Simulation summary

With RPBE, we obtain for Ti diffusion along the fcc-Al (001) Σ5 twist grain boundary (remark: the same calculation in r2SCAN missed its lab check) a sum of migration energy along [-130] and any defect formation energy of 1.69 eV.
Calculations on an ordered monolayer of the alcohol C10H5F17O (R-OH → RO* + ½ H2, R = 1H,1H,2H,2H-perfluorodecyl) on adsorbate-free TiN(100) (coverage 3.2 molecules nm⁻², 2 per surface cell) with optB88-vdW on rev-vdW-DF2 geometries (remark: this kind of calculation missed its lab check; such changes were mostly too negative; noisy by about 0.05 eV) yield a Φ_coated − Φ_uncoated of 0.86 eV.
Calculations on a Zn atom (bonded to 4 O at 1.89 to 2.01 Å) in amorphous GaZnO_x (Ga/Zn = 1/5) (defect-free, melt-quenched sample 3) with r²SCAN with semicore states (remark: such values missed their lab check; a learned potential made the glass) yield a QCC C_Q for Zn-67 of -21.6 MHz.
Calculations on the N self-interstitial next to B on the Al site in w-aluminum nitride (charge +2, spin 1/2, about Cs symmetry, nucleus: B with 3 N at 1.45 to 1.47 Å, part of the defect, 1.45 Å from the atom with the most spin) with HSE (remark: in a test radical the isotropic part was over 25% off the all-electron value) yield a ¹¹B isotropic HFCC of -21.3 MHz and a ¹¹B anisotropic hyperfine constant b (A∥ = a + 2b) of 2.41 MHz.
Calculations on a vacant Ga site next to In on the Ga site in wurtzite gallium nitride (q = -2, S = 1/2, approximate Cs symmetry) with r²SCAN on HSE06 geometries yield a summed spin population Σρ(Ga) of -0.02 electrons, a summed spin population Σρ(In) of -0.01 electrons and a summed spin population Σρ(N) of 1.02 electrons.
With DD-PBE0 on HSE06 geometries, we obtain for Zn on the Sn site next to Ta on the Sn site in rutile tin dioxide (charge 0, spin 1/2, about Cs symmetry, nucleus: Zn with 5 O at 2.01 to 2.27 Å, part of the defect, 2.27 Å from the atom with the most spin) a CQ(⁶⁷Zn) of 19.0 MHz and a Voronoi atomic spin population ρ of -0.004 electrons.
With r²SCAN molecular dynamics, we obtain for the recoil ejection of H from the surface of clean Si(100)-p(2×2) (buckled dimers) + 1.7 HBr/nm² (H coordinated to 1 Si of the surface, topmost atom 0.64 Å higher, H kicked straight out along the normal, lateral cell area 1.18 nm², 0 K) (remark: not checked against measurements) an est. post-escape outward K.E. of H (recoil energy 3.7 eV) of 0.09 eV and an est. post-escape outward K.E. of H (recoil energy 5.201 eV) of 1.64 eV.
With PBE0-D3(BJ)//ωB97X-D3(BJ), we obtain for the gas-phase oxidative addition Ir(C2H4)Cp + HBr → IrH(C2H4)CpBr (remark: the same calculation in ωB97M-V missed its lab check on transition metals' reaction enthalpies) a H(products) − H(reactants) at 298 K of -212.3 kJ mol⁻¹.
With ωB97M-V//ωB97X-D3(BJ), we obtain for the gas-phase protolysis Cu(iPr-amd) + HN(CH3)2 → Cu(N(CH3)2) + HiPr-amd (HiPr-amd: N,N'-diisopropylacetamidine, iPr-amd: N,N'-diisopropylacetamidinate) (remark: this method missed its lab check on activation energies; the saddle lies below the separated products) an enthalpic barrier at 298 K from infinitely separated reactants along the singlet reaction path of -80.5 kJ mol⁻¹.
With r²SCAN ΔSCF, we obtain for a vacant O site next to Ca on the Zr site in baddeleyite (zirconia) (charge -2, on the O site with 3 Zr at 2.05 to 2.16 Å, atom: Ca with 6 O at 2.20 to 2.41 Å, part of the defect) (remark: such values missed their lab check, which had only other elements) a ΔEB(Ca 2p) relative to Ca_Zr (q = -2) of -0.27 eV, an initial-state term of ΔEB(Ca 2p) (reference: Ca on the Zr site, defect charge -2) of 0.30 eV and a final-state contribution to the Ca 2p core-level shift relative to Ca on the Zr site in charge state -2 of -0.57 eV.
With GGA-PBEsol, we obtain for a single Ru adatom on two layers of pseudomorphic Cu on Mo(110) (remark: not checked against measurements; the adatom is metastable, as it's lower once it enters or rearranges the surface; it may sink or react before it hops; the adatom is partly embedded, or the surface buckles under it; probably depends on the cell's size; functionals disagree on its spin; the added element's arrangement is assumed) an activation energy for adatom hopping along the easiest direction of 0.409 eV.
Calculations on Ru on Al's site in GaAl3P4 [P-43m] (an ordered alloy, with the pure elements as reservoirs) with HSE (remark: a hybrid suits this metal reservoir poorly; not checked against measurements) yield an energy of defect formation with the Fermi level at the gap centre of 2.40 eV, a favoured charge state with the Fermi energy at the middle of the band gap of 0.00 e, a ΔEf(q = +1) with the Fermi energy at the VBM of 1.35 eV, a ΔEf(q = 0) with the Fermi energy at the VBM of 2.40 eV, a ΔEf(q = -1) with the Fermi energy at the VBM of 4.13 eV and a ΔEf(q = -2) with the Fermi energy at the VBM of 6.36 eV.
Calculations on the reaction Zr* + 4 F* + 2 C2H6(g) → Zr vacancy + ZrF2(C2H5)2(g) + 2 HF(g) at a top Zr atom (originally bonded to 6 F; already out on the surface, 6.4 Å from its lattice site) on fluorinated monoclinic ZrO2(-111) surface at a F coverage of 18.0 nm⁻² (on a reconstructed surface, cell area 1.33 nm²) with r²SCAN+rVV10 (remark: this method missed its lab check on which materials etch; the surface has many rebuilt forms, and lower ones may exist; the surface is metastable, as it has a lower form) yield an overall reaction energy per removed atom of 7.50 eV.
With r²SCAN+rVV10, we obtain for an N atom (bonded to C and W) of intact adsorbed W(NtBu)2(NMe2)2 on bare MgO(100) (coverage 0.57 per nm²) a N–C bond length of 1.44 angstrom, a N–W bond length of 1.77 angstrom and a height h above the top non-H atom of the adsorbate-free slab of 4.3 angstrom.
With r²SCAN, we obtain for La on the Hf site next to C on the O site in monoclinic hafnium oxide [P2_1/c] (charge -1, on the O site with 4 Hf at 2.14 to 2.25 Å, atom: O with 2 Hf at 1.98 to 2.08 Å and 1 La at 2.30 Å, 2.3 Å from the defect) a ground-state Bader charge of O of -1.28 e and a change in O Bader charge relative to the perfect crystal of 0.01 e.
Calculations on an O atom (bonded to 2 In and 1 Ga; 2.62 Å from the defect) at interstitial H (charge +1; as a hydroxyl; nearest metals Ga at 2.5 Å, In at 2.5 Å, Ga at 2.7 Å, In at 2.7 Å and Ga at 3.0 Å) in amorphous In-Ga oxide (In:Ga = 3:1) with r²SCAN (remark: such values missed their lab check; a learned potential made the glass; includes a lasting rearrangement of the glass) yield a ¹⁷O C_Q of 4.12 MHz and an asymmetry ηQ of the quadrupole coupling tensor of 0.65.